First-principles data

RuSi in Pm-3m, [110] compression with full transverse and shear relaxation by DFT-r2SCAN (remark: run without spin, though a magnetic state lies lower at the highest stress) => relative volume change at 0.8% compressive strain -0.2 %, relative volume change at 2% compressive strain -0.6 %, relative volume change at 4% compressive strain -1.1 %, relative volume change at 6% compressive strain -1.6 %, relative volume change at 8% compressive strain -2.0 %
ZnTe in F-43m, sheared along [11-2] on (111), cell otherwise free to relax by DFT-r2SCAN => volumetric strain at a shear strain of 21% -1.1 %, volumetric strain at a shear strain of 24.5% -1.5 %, volumetric strain at a shear strain of 28% -2.0 %, volumetric strain at a shear strain of 31.5% -2.6 %, volumetric strain at a shear strain of 35% -3.2 %, volumetric strain at a shear strain of 38.5% -3.8 %
CoAl in Pm-3m, [110] compression with full transverse and shear relaxation by DFT-r2SCAN (remark: run without spin, though a magnetic state lies lower at the highest stress) => relative volume change at 0.8% compressive strain -0.5 %, relative volume change at 2% compressive strain -1.1 %, relative volume change at 4% compressive strain -2.0 %, relative volume change at 6% compressive strain -2.7 %, relative volume change at 8% compressive strain -3.2 %, relative volume change at 10% compressive strain -3.5 %
Ge in Fd-3m, ordered alloy with S on 1 of 16 Ge sites, neutral Ge15S cell of symmetry R3m, in tension along [111], other stresses relaxed by DFT-r2SCAN => volume change at 1% tensile strain 0.5 %, volume change at 2.5% tensile strain 1.1 %, volume change at 5% tensile strain 2.5 %, volume change at 7.5% tensile strain 4.2 %, volume change at 10% tensile strain 6.0 %, volume change at 12.5% tensile strain 7.8 %